Computed values

[DFT (LDA)] Au₄Ag₃(001) surface (Immm), d_slab = 10.0 Å: density of states within about 0.2 eV of the Fermi level = 0.264 states/eV per atom
[hybrid DFT (HSE06)] Rb2NiBr5 (I4mm), (100) surface, 14.9 Å film: largest spin moment on one atom = 1.166 μB
[r2SCAN+rVV10] Ge₃S₂Se (P2₁/m): lattice constant a = 5.782 Å, lattice constant b = 3.665 Å, lattice constant c = 12.43 Å
[EAM (force field)] Mg₂Cu(010) surface (Fddd), d_slab = 4.5 Å: surface energy = 0.65 J/m2
[hybrid DFT (HSE06)] Y₃ZrO (Pm-3m), neutral vacancy on the oxygen sublattice, 40-atom supercell, referenced to the pure elements (remark: doubtful: it includes the strain energy of another functional's geometry): formation energy = 5.72 eV
[rev-vdW-DF2] La₂Pd₃ZnSn₄ (C222), antimony on the tin site (site 1 of 3), 1 of 12 replaced: density of states within about 0.4 eV of the Fermi level = 0.439 states/eV per atom
[DFT (r2SCAN)] Ta₂InSe₂S₂ (Imm2): volume = 23.1 Å³/atom
[DFT (r2SCAN)] Li₂BiSbTe₄ (P2/m), neutral antisite antimony on the tellurium sublattice (next to 2 Bi, 3 Li and 1 Sb), 32-atom supercell, referenced to the pure elements: formation energy = 1.26 eV
[PBEsol+DMFT] TaMoS4 (Pc), sheet, 1 layer: calculated band gap = 0.00 eV
[DFT (r2SCAN)] CdZn₂STe₂(100) surface (I-4m2), d_slab = 4.2 Å: electron affinity = 3.32 eV
[hybrid DFT (HSE06)] RbK₂Cu₃As₂ (R-3m), sulfur on the arsenic site, 1 of 8 replaced: calculated widest gap near the Fermi level = 1.894 eV, calculated gap between filled and empty levels = 0.000 eV
[DFT (LDA)] 2H-silver aluminate, lead on the aluminum site, 1 of 8 replaced: calculated widest gap near the Fermi level = 0.550 eV, calculated gap between filled and empty levels = 0.000 eV; vs measured: undoped AgAlO2 (orthorhombic β, Pna21): band gap 2.95 eV
[DFT-PBEsol] ScMo₅(100) surface (C2/m), d_slab = 19.1 Å: work function = 4.07 eV
[GAM] VW2Ge3Si3 (I4mm): density of states within about 0.4 eV of the Fermi level = 0.284 states/eV per atom
[hybrid DFT (HSE06)] Al4P2AsSb (Amm2), neutral Sb-on-P antisite, 48-atom cell: calculated widest gap near the Fermi level = 1.106 eV, calculated gap between filled and empty levels = 1.106 eV
[DFT (r2SCAN)] Ga₄Al₂P₅As (P3m1), neutral vacancy on the gallium sublattice (site 1 of 4), simulation box of 36 atoms: mean outward shift of the defect site's first shell of neighbours = -0.133 Å, largest shift of a host atom = 0.290 Å